Calculated properties

At the HSE06 on r2SCAN+rVV10 geometries level, a single layer of Ga2S3 adopting an α-In2Se3-type lattice (at -1% biaxial strain, in a form with sixfold metals and the middle anion centred (AbCaB), on the polar form's lattice) (remark: not checked against measurements) shows an energy relative to the polar form of 438.61 meV per 5-atom cell.
At the r2SCAN+rVV10 level, a lone Sr atom on a free-standing graphene membrane with a 21.8° tilt grain boundary consisting of pentagons and heptagons (remark: not checked against measurements) shows a through-plane migration barrier across the sheet from the landing site of 11.81 eV.
At the r2SCAN+rVV10 level, a Cl atom (bonded to B) of intact adsorbed BCl3 on bare a-InGaZnO4 (coverage 0.86 per nm²) (remark: one small patch, and a learned potential made the glass; partly dissociated, with a bond stretched by over 18%; at best metastable, as a reacted form is lower) shows a bond distance R(Cl–B) of 1.77 Å and a z coordinate relative to the highest non-hydrogen atom of the slab without adsorbate of 1.9 Å.
At the DFT (PBEsol) level, structurally amorphous Mo65Al35 (melt-quenched) (remark: a learned potential made the glass) shows a shortest d(Al–Al) of 2.46 Å, a shortest Al–Mo distance of 2.48 Å and a shortest d(Mo–Mo) of 2.39 Å.
According to ωB97M-V//ωB97X-D3(BJ), gaseous Se2 (name: diselenium) has a Se 4p character of the excess-electron orbital in the relaxed anion of 98 % and a r.m.s. radius of the attached electron's orbital in the geometry-optimised anion of 2.0 Å.
According to r2SCAN ΔSCF on r2SCAN+rVV10 geometries, a C atom (bonded to 2 H, and to 2 Si of the surface) of intact adsorbed CH2 on Si(100)-(2×1), with one H on each dimer atom (coverage 0.85 per nm²) (remark: at best metastable, as a reacted form is lower; a bond of the surface opens) has a C 1s BE (vs. E_vac of the adsorbate-free surface, one-point calibration to experiment) of 287.47 eV.
At the r2SCAN meta-GGA level, an O atom (bonded to 4 Zn; 3.43 Å from the defect) at an O vacancy holding one H (charge +1; as H on metal; the missing O was bonded to 1 In and 3 Zn; nearest metals Zn at 1.9 Å, In at 2.1 Å, Zn at 2.3 Å, Zn at 2.8 Å and Zn at 3.2 Å) in a-InZnO (In:Zn = 1:3) (remark: not checked against measurements; a learned potential made the glass; without the cell's charged background, about 0.2 eV higher per unit of positive charge; with the core hole its sign may differ) shows an O 1s XPS binding energy shift (initial-state approximation) referenced to the mean of all O sites in the defect-free film of 0.07 eV and an initial-state oxygen 1s core-electron binding energy minus that of the same atom without the defect of 0.15 eV.
According to r2SCAN+rVV10, a gain peak (mostly the O-H stretch of OH bonded to Ge) in the infrared difference spectrum (after less before, reacting groups only, field normal to the surface, 20 cm-1 line width) of the step O-H* + MoO2Cl2 → O-MoO2Cl* + HCl on Ge(100)-2×1 saturated with one OH and one H per dimer (OH groups aligned on one side of the row) (1.3 nm² cell) (remark: the product may have lower forms) has a harmonic frequency of 3777 cm^-1.
According to HSE06 hybrid DFT, interstitial Rh in monoclinic HfO2 (net spin 1 μB at charge +2 and 0 μB at charge +1) (remark: such energies were too low in their lab check) has a vertical emission energy for radiative capture of an electron by the defect in charge state +2 of 2.53 eV and a vertical excitation energy from the defect level to the CBM, initial charge state +1 of 4.42 eV.
According to transition-state theory on HSE06-D3(BJ)//r2SCAN+rVV10, the reaction AsH3(g) → AsH2* + H* (dissociative adsorption; AsH2 goes to the Si atom and H to the C atom) at the two atoms of one dimer (bare Si and bare C) on 2×1-reconstructed clean Si(001) (2.36 nm² cell) (remark: r2SCAN+rVV10 missed its lab check on barriers) has a log10[k(800 °C)/s⁻¹], starting from the adsorbed state of 9.8 and a log10[k(1000 °C)/s⁻¹], starting from the adsorbed state of 10.2.
At the CCSD(T)//ωB97X-D3(BJ) level, the gas-phase dissociative ionization e⁻ + CF2CFCF2 → CF2=C=CF2 + F⁺ + 2 e⁻ (parent molecule: pentafluoroallyl radical) (remark: not checked against measurements) shows a thermochemical threshold Eth(0 K) of 19.95 eV.
According to PBE0-D3(BJ)//ωB97X-D3(BJ), the gas-phase abstraction Rh(MeCp)(chd) + H → Rh(cyclo[C(CH2)CHCHCHCH])(chd) + H2 (chd: 1,3-cyclohexadiene) (remark: the same calculation in ωB97M-V missed its lab check on transition metals' reaction enthalpies) has a reaction enthalpy ΔHr (298 K) of -47.7 kJ/mol.
According to r2SCAN meta-GGA, an O vacancy in the interfacial region of orthorhombic Hf0.5Zr0.5O2(100) on amorphous SiO2 (4.5 Å into the orthorhombic Hf0.5Zr0.5O2 from interface 1, at a site bonded to 2 Hf + 1 Zr) (remark: one site in one model; the same calculation in HSE06 missed its lab check) has an ε(+2/+1) above the valence band of orthorhombic-phase Hf0.5Zr0.5O2 of 3.22 eV and an ε(+1/0) above the valence band of orthorhombic-phase Hf0.5Zr0.5O2 of 3.45 eV.
According to harmonic transition-state theory on r2SCAN+rVV10//rev-vdW-DF2, the reaction Ir(MeCp)(chd)* + O* → Ir(cyclo[C(CH2)CHCHCHCH])(chd)* + OH* on Ir(111) precovered with 5.0 O per nm² (1.61 nm² cell, chd: 1,3-cyclohexadiene) (remark: the same calculation in rev-vdW-DF2 missed its lab check on clean surfaces' barriers; may be too fast, as any rise to the separated fragments isn't counted) has a log10 of the site-normalized forward rate constant in s⁻¹ at unit coverages, 200 °C of 0.4, a log10 of the site-normalized forward rate constant in s⁻¹ at unit coverages, 300 °C of 2.4 and a log10 of the site-normalized forward rate constant in s⁻¹ at unit coverages, 400 °C of 3.9.
According to DLPNO-CCSD(T)/CBS//B3LYP-D4 plus ωB97M-V/SMD solvation, HO2⁻-mediated Si–H bond oxidation of the Si model cluster Si(SiH3)F2–H in water (3 further explicit waters, etchant at 1 mol/L, an alternative to the lowest path found, multistep oxidation) (remark: this method missed its lab check; rough, as a constrained structure stands in for a saddle) has an effective activation Gibbs energy at 25 °C (maximum rise above the lowest preceding minimum, reactants included) of 52.4 kJ/mol.
At the HSE06+rVV10 on r2SCAN+rVV10 geometries level, lone platinum atom on a free-standing one-layer 1T-ZrS2 membrane with one missing S atom in the top face (remark: the same calculation in r2SCAN+rVV10 missed its lab check) shows an E_sheet + E_free atom − E_sheet+atom at the most stable site of 6.68 eV, a transition-state energy relative to the isolated atom, for passage through the sheet of -4.18 eV, an energy at the most stable site relative to an adatom on the pristine sheet of -1.87 eV and a transition-state energy for passing through the sheet, relative to an adatom on the pristine sheet of 0.62 eV.